Simulation summary

| Crystal | Symmetry | System | Method | Remark | Result |
|---|---|---|---|---|---|
| amorphous form of InGaZnO4 | - | In atom (bonded to 4 O; to 5 O without the defect; 2.76 Å from the defect) at an O vacancy holding one H (charge +1; as H on metal; the missing O was bonded to 3 In and 1 Zn; nearest metals Zn at 2.1 Å, In at 2.1 Å, In at 2.6 Å, In at 2.8 Å and Ga at 3.0 Å) | r2SCAN meta-GGA | such values missed their lab check, which had only other elements; a learned potential made the glass; the structure isn't a minimum in HSE06 | ¹¹⁵In quadrupole coupling C_Q (eQV_zz/h) -284 MHz; electric field gradient asymmetry parameter 0.47 |
| adsorbate-free Cu2O(111) | - | ordered monolayer of the phosphonic acid C11H26NO3P (R-PO(OH)2 → RPO3H* + H*, R = 11-aminoundecyl, H* on a surface anion), coverage 3.23 molecules nm⁻², 1 per surface cell | BEEF-vdW on rev-vdW-DF2 geometries | this kind of calculation missed its lab check; such changes were mostly too negative; a non-stoichiometric surface may be more stable; includes a rearrangement of the surface | work function shift ΔΦ on coating (vacuum-level step, excluding band bending) -1.50 eV |
| beta-Si3N4 | P63/m | magnesium–magnesium complex (MgSi–MgSi), charge -2, C1 symmetry, local vibrational mode: the 2nd highest of 2 found about its light atoms, mostly of atoms other than the defect's Mg | r2SCAN meta-GGA | the defect has a further local mode, which wasn't calculated; further local modes may be missing | harmonic wavenumber shift Δν for ¹⁵N-for-¹⁴N substitution at one nitrogen atom 1.92 Å from the defect's magnesium -25.0 cm^-1 |
| gas-phase dissociative ionization e⁻ + Si(OH)3(OEt) → Si(OH)2(OEt)⁺ + OH + 2 e⁻ | - | - | PBE0-D3(BJ)//ωB97X-D3(BJ) | not checked against measurements | thermochemical threshold Eth(0 K) 12.08 eV |
| AlClI2 adsorbed on the Al/Sc-terminated Al3Sc(111) surface | - | - | detailed balance with unit sticking on r²SCAN+rVV10//rev-vdW-DF2 | the same calculation in rev-vdW-DF2 missed its lab check on binding energies | log10 of the thermal desorption rate constant k_des in s⁻¹ at 200 °C -7.2; log10 of the thermal desorption rate constant k_des in s⁻¹ at 300 °C -3.0; log10 of the thermal desorption rate constant k_des in s⁻¹ at 400 °C -0.1 |
| clean amorphous Al2O3 surface | - | reaction Al(CH3COO)3* + 3 H* (on O) → Al vacancy holding 3 H + Al(CH3COO)3(g) at a top Al atom (originally bonded to 3 O), 1.11 nm² surface cell | RPBE//r²SCAN+rVV10 | not checked against measurements; one patch of a glass that a learned potential made | desorption energy of the etching product 1.88 eV |
| AlN(0001) with every outermost Al atom capped, 75% by NH2 and 25% by NH3 | - | HfI4 adsorbed, 1.00 nm² supercell, gas pressure 10 Pa | transition-state theory on optB88-vdW//r²SCAN+rVV10 | not checked against measurements; the polar slab has an unscreened field | log₁₀ of the equilibrium fractional surface coverage of the undissociated molecule at 250 °C, reactions excluded -1.8 |
| an isolated pair of neutral Ar and Y atoms | - | lowest electronic state found, head-on collision, by centre-of-mass energy | scalar-relativistic LDA | not checked against measurements | r_min(E = 1000 eV) 0.545 Å; r_min(E = 3000 eV) 0.3726 Å |
| interstitial O in amorphous In-Ga-Zn oxide (In:Ga:Zn = 1:1:4) | - | Fermi level at the conduction band minimum, against ½O2 | HSE06 (relaxed in HSE06) | a learned potential made the glass; not checked against measurements, and a related check on crystals missed | σ(E_f) over sites, q = 0 0.21 eV; σ(E_f) over sites, q = -1 0.23 eV; σ(E_f) over sites, q = -2 0.38 eV |
| clean Ru(0001) surface | - | Cl atom (bonded to 3 Ru of the surface; one of 2 alike) of the adsorbed product of the step TiCl3* → TiCl2* + Cl* (earlier: TiCl4 dissociates at its bond to Cl), adsorption density 0.99 nm⁻² | RPBE ΔSCF on r²SCAN+rVV10 geometries | not checked against measurements; the product may have lower forms | Cl 2p3/2 binding energy shift relative to Cl bonded to Ti in gas-phase TiCl4 (work function of the adsorbate-free surface added) -2.12 eV |
| Pd | Fm-3m | in shear on (111) along [11-2], other stresses relaxed | RPBE | - | shear component of the Cauchy stress at an imposed shear strain of 1.4% 0.35 GPa; shear component of the Cauchy stress at an imposed shear strain of 3.5% 0.76 GPa; shear component of the Cauchy stress at an imposed shear strain of 7% 1.15 GPa; shear component of the Cauchy stress at an imposed shear strain of 10.5% 1.32 GPa; shear component of the Cauchy stress at an imposed shear strain of 14% 1.48 GPa; shear component of the Cauchy stress at an imposed shear strain of 17.5% 1.65 GPa |
| amorphous Ga-Zn oxide (Ga:Zn = 1:5) | - | O atom (bonded to 4 Zn at 1.95 to 2.06 Å), defect-free, quenched sample 2 | r²SCAN with semicore states | such values missed their lab check; a learned potential made the glass | ¹⁷O quadrupolar coupling constant C_Q 1.52 MHz |
| reaction TaO(OH)3(g) → TaO(OH)2(g) + OH(g) | - | - | ωB97M-V//ωB97X-D3(BJ) | not checked against measurements | dissociation energy at 0 K 5.49 eV |
| an As dangling bond (backed by one Al, one Ga and one In) near the interface of Al2O3 on As-terminated In0.5Ga0.5As(001) | - | 1.1 Å into the In0.5Ga0.5As from interface 1, the upper As-terminated (001) face of In0.5Ga0.5As against Al2O3, total charge 0, reaction: among the atoms of As• + HF, a step that breaks F-H and forms As-H | HISS | one path at one site in one model; a more direct path may be much lower; not checked against measurements | energy at the top of the minimum-energy path relative to the unreacted neutral dangling bond and isolated HF 0.25 eV |
| H_i near the interfaces of the Hf0.5Zr0.5O2/SiO2/Si(001) stack | - | 1.0 Å into Si from interface 1, upper Si(001)/SiO2 interface, 2 Si bonds at q = +1, 1 Si bonds at q = -1 | HISS | one site in one model; a metastable level in HSE06; a lower state of another sort isn't counted; the same calculation in HSE06 missed its lab check | trap energy ET − EV for the +1/0 transition, referenced to the Si valence band 1.34 eV |
| Ge(001)–GeO2 interface | - | mean line of the regular O atoms inside the amorphous GeO2 in a stack | PBEsol on HSE06 geometries | one small model of the interface | standard deviation of the initial-state O 1s core-level shift across atoms 0.15 eV |